Simulation summary

Calculations on a (110) slab of CrMo₂W (F-43m, no. 216) (4.3 Å film) with PBEsol+DMFT yield a calculated bandgap of 0.0 eV.
Calculations on a nanosheet of GeSSe₃Sn (P2₁/m, no. 11) (2 layers) with r2SCAN+D3(BJ)-ATM yield a calculated bandgap of 0.5 eV.
With HSE06, we obtain for a (10-10) slab of L11 AuCu (12.2 Å film) a calculated bandgap of 0.0 eV.
With HISS, we obtain for the (11-20) surface of PdNi5 (P-6m2) (7.6 Å film) a calculated bandgap of 0.0 eV.